decomposition of adsorbed CHC to adsorbed CH and adsorbed atomic carbon on Si-terminated TaSi$_{2}$(10$\bar{1}$2) was studied in rev-vdW-DF2 (remark: not checked against measurements; the surface itself rearranges), where its ΔE$_{rxn}$ (species adsorbed separately) equals 0.45 eV. the C$_{2}$H$_{4}$ + O → CH$_{2}$CH + OH reaction with all species adsorbed on Ir(111) was studied in rev-vdW-DF2 (remark: not checked against measurements), where its ΔE$_{rxn}$ (species adsorbed separately) equals 0.09 eV. Within HSE06-D3(BJ)//r²SCAN+rVV10, the reaction O-H* + HfCp(NMe2)3 → O-Hf(C5H5)(NMe2)2* + HNMe2 (HfCp(NMe2)3 = (cyclopentadienyl)tris(dimethylamido)hafnium) at a full inhibitor layer of methanethiol (bound by MeSH + OH* → CH3S* + H2O; 3.3 per nm²), less one molecule per cell, on amorphous HfO$_{2}$ surface bearing 6.7 OH groups per nm² (in-plane cell area 1.19 nm²) (remark: not checked against measurements; a spectator ligand has slipped on or left its metal; one patch of a glass that a learned potential made) is found to have an energy change of reaction from isolated reactants to adsorbed products of -1.63 eV. The reaction [C2H5S]* + MoCl5 → Cl* + [C2H5S]MoCl4 at a full inhibitor layer of ethanethiol (bound by EtSH + OH* → C2H5S* + H2O; 4.5 per nm²), less one molecule per cell, on amorphous Al$_{2}$O$_{3}$ surface bearing 7.2 OH groups per nm² (in-plane cell area 1.11 nm²) was studied in HSE06-D3(BJ)//r²SCAN+rVV10 (remark: not checked against measurements; one patch of a glass that a learned potential made; the slab has a lower form), where its overall reaction energy, separated reactants to separated products equals -0.83 eV. *PH$_{3}$ → *PH$_{2}$ + *H on theta-CuAl$_{2}$(001) (Al-terminated) was studied in RPBE//rev-vdW-DF2 (remark: not checked against measurements), where its ΔE$_{rxn}$ (species adsorbed separately) equals -0.42 eV. the surface reaction ZnCl(ads) → Zn(ads) + Cl(ads) on W(110) was studied in r²SCAN+rVV10//rev-vdW-DF2 (remark: this method puts whole depositions too far uphill), where its ΔE$_{rxn}$ (species adsorbed separately) equals -0.59 eV. Within rev-vdW-DF2, the reaction SiBr2Cl* → SiBrCl* + Br* on Si-terminated C54-TiSi2(111) (remark: not checked against measurements) is found to have a ΔE$_{rxn}$ (species adsorbed separately) of -0.05 eV. Within rev-vdW-DF2, the elementary step CHC(C)OH* + * → CHC(C)O* + H* on Rh(211) (remark: not checked against measurements) is found to have a ΔE$_{rxn}$ (species adsorbed separately) of 0.17 eV. the elementary step AlBrCl$_{2}$* → AlBrCl* + Cl* on the Al-terminated (110) surface of γ-TiAl was studied in r²SCAN+rVV10//rev-vdW-DF2 (remark: this method puts whole depositions too far uphill; the slab's lower magnetic state isn't used), where its ΔE$_{rxn}$ (species adsorbed separately) equals 0.18 eV. formation of cyclo[C(CHCH)CHCHCHCHCH]* and H* from cyclo[C(CHCH$_{2}$)CHCHCHCHCH]* on the Mo(110) facet was studied in r²SCAN+rVV10//rev-vdW-DF2 (remark: not checked against measurements), where its ΔE$_{rxn}$ (species adsorbed separately) equals -0.33 eV. the reaction Co(tmeda)* → Co(CH3N(CH2)CH2CH2N(CH3)CH3)* + H* on Si-terminated CoSi2(111) (tmeda: tetramethylethylenediamine) was studied in RPBE//rev-vdW-DF2 (remark: this method puts whole depositions too far uphill), where its ΔE$_{rxn}$ (species adsorbed separately) equals 0.20 eV. Within r²SCAN+rVV10, the reaction OH* + tBuCOOH → O2CtBu* + H2O (tBuCOOH = pivalic acid) on amorphous SiO$_{2}$ surface bearing 4.1 OH groups per nm² (in-plane cell area 1.45 nm²) (remark: not checked against measurements; one patch of a glass that a learned potential made; the slab has a lower form) is found to have an energy change of reaction from isolated reactants to adsorbed products of -0.46 eV, an overall reaction energy, separated reactants to separated products of -0.14 eV and a byproduct desorption energy, E$_{des}$ of 0.33 eV. Within RPBE//r²SCAN+rVV10, the reaction H* + H* → H2(g) (recombinative desorption) at the two atoms of one dimer (Si-H and Si-H) on H-terminated Si(001)-(2×1) under −1.5% in-plane strain (in-plane supercell area 2.29 nm²) (remark: not checked against measurements) is found to have an energy of reaction to the separated products of 1.83 eV, a surface reaction energy excluding product desorption of 1.84 eV and an E$_{des}$ (product) of -0.01 eV. Within r²SCAN+rVV10//rev-vdW-DF2, the reaction Mo((CH3)3CN)2(N(CH3)2)(NH3)* → Mo((CH3)3CN)2(N(CH3)2)* + NH3* on Mo/N-terminated β-Mo2N(001) (remark: this method puts whole depositions too far uphill; the program warned about an electronic state) is found to have a ΔE$_{rxn}$ (species adsorbed separately) of -0.64 eV. Within RPBE//rev-vdW-DF2, the reaction AlH2F* → AlH2* + F* on Al/Co-terminated CoAl(110) (remark: this method puts whole depositions too far uphill) is found to have a ΔE$_{rxn}$ (species adsorbed separately) of 1.47 eV. Within optB88-vdW//rev-vdW-DF2, the reaction Ru(chd)(CO)* → Ru(CO)* + chd* on Ru(0001) (chd: 1,3-cyclohexadiene) (remark: this method puts whole depositions too far uphill) is found to have a ΔE$_{rxn}$ (species adsorbed separately) of 0.07 eV. the reaction NH$_{3}$* + I* → NH$_{2}$* + HI* on Si-terminated NbSi$_{2}$(10$\bar{1}$2) was studied in rev-vdW-DF2 (remark: not checked against measurements), where its ΔE$_{rxn}$ (species adsorbed separately) equals 0.93 eV. Within rev-vdW-DF2, the reaction CHCHCHCCH* → CHCHCCH* + CH* on Ni/Si-terminated NiSi(010) (axes b < a < c) (remark: not checked against measurements) is found to have a ΔE$_{rxn}$ (species adsorbed separately) of -0.25 eV. BN* → B* + N* on Si-terminated tetragonal MoSi$_{2}$(112) was studied in r²SCAN+rVV10//rev-vdW-DF2 (remark: not checked against measurements; the surface itself rearranges; an adsorbed atom has sunk below the surface), where its ΔE$_{rxn}$ (species adsorbed separately) equals -0.14 eV. the elementary step SiH$_{2}$CH$_{3}$* + * → SiHCH$_{3}$* + H* on Ni(111) was studied in optB88-vdW//rev-vdW-DF2 (remark: not checked against measurements), where its ΔE$_{rxn}$ (species adsorbed separately) equals -0.31 eV. Within HSE06-D3(BJ)//r²SCAN+rVV10, the reaction BH3(g) → BH2* + H* (dissociative adsorption; BH2 goes to the Ge atom and H to the Si atom) at the two atoms of one dimer (bare Ge and bare Si) on clean Ge(001)-2×1 (2.56 nm² cell) (remark: not checked against measurements; other bonds change too) is found to have a reaction energy with the separated reactants as the zero of energy, to the product of -1.91 eV. Within RPBE//rev-vdW-DF2, the CH$_{3}$NC(CH$_{3}$)NCH$_{2}$ + O → CH$_{3}$NC(CH$_{3}$)NCH + OH reaction with all species adsorbed on Co(0001) (remark: not checked against measurements) is found to have a ΔE$_{rxn}$ (species adsorbed separately) of 0.11 eV. the reaction Ti(N(CH3)2)N* + H* → TiN* + HN(CH3)2* on N/Ti-terminated TiN(100) was studied in rev-vdW-DF2 (remark: this method puts whole depositions too far uphill), where its ΔE$_{rxn}$ (species adsorbed separately) equals 0.66 eV. Within optB88-vdW//r²SCAN+rVV10, the reaction O-H* + Ru(tmm)(CO)3 → O-Ru(CO)3(tmm·H)* (Ru(tmm)(CO)3 = tricarbonyl(trimethylenemethane)ruthenium) at a full inhibitor layer of aniline (bound by aniline + OH* → C6H6N* + H2O; 3.8 per nm²), less one molecule per cell, on OH-terminated disordered RuO$_{2}$ layer on Ru(0001) at 3.8 OH/nm², modelling native ruthenium oxide (in-plane cell area 1.57 nm²) (remark: not checked against measurements; its electronic state is in doubt; one patch of a glass that a learned potential made; other bonds change too) is found to have an energy change of reaction from isolated reactants to adsorbed products of -0.56 eV. Within r²SCAN+rVV10//rev-vdW-DF2, CHNH$_{2}$* → CHNH* + H* on the Si-terminated NiSi$_{2}$(111) surface (remark: not checked against measurements) is found to have a ΔE$_{rxn}$ (species adsorbed separately) of -0.11 eV. Within PBE0-D3(BJ) on r²SCAN+rVV10 geometries, the reaction Si-N + HF → Si-F + H-N of one molecule with one Si-N bond in non-crystalline Hf$_{2}$Si$_{2}$O$_{5}$N$_{2}$ (at one 1.71 Å bond picked for a low transition state, with the attacked Si bonded to 1 O and 3 N, and the leaving N to 1 Si and 2 Hf at angles of 122° and 130° to the bond) (remark: the same calculation in r2SCAN+rVV10 missed its lab check on reaction energies; a learned potential made the glass; the search is unsure in glasses with a metal; the molecule splits at another bond first; the attacked bond doesn't fully break) is found to have a reaction energy relative to the gas-phase molecule and the pristine glass (negative = exothermic) of -1.02 eV. decomposition of adsorbed CCCC to adsorbed CCC and adsorbed atomic carbon on Al/Ni-terminated NiAl(110) was studied in rev-vdW-DF2 (remark: not checked against measurements), where its ΔE$_{rxn}$ (species adsorbed separately) equals 0.03 eV. the surface reaction SiH$_{2}$Cl* → SiHCl* + H* on the Ni-terminated δ-Ni$_{2}$Si(100) surface (axes b < a < c) was studied in optB88-vdW//rev-vdW-DF2 (remark: not checked against measurements), where its ΔE$_{rxn}$ (species adsorbed separately) equals 0.30 eV. The reaction P=O + HF → P(F)-OH of one molecule with one P=O bond in P-doped amorphous SiO2 (PSG) with eight Si atoms for every P atom (simulation cell Si$_{32}$P$_{4}$O$_{74}$) (at one 1.46 Å bond picked as typical, with the attacked P bonded to 4 O, and the double bond's O to 1 P) was studied in rev-vdW-DF2 on r²SCAN+rVV10 geometries (remark: the same calculation in r2SCAN+rVV10 missed its lab check on reaction energies; the glass is a bond-switching model), where its reaction energy relative to the gas-phase molecule and the pristine glass (negative = exothermic) equals 0.02 eV. Within rev-vdW-DF2, CH$_{4}$* → CH$_{3}$* + H* on the Si-terminated Mo$_{5}$Si$_{3}$(110) surface (remark: not checked against measurements) is found to have a ΔE$_{rxn}$ (species adsorbed separately) of -0.29 eV.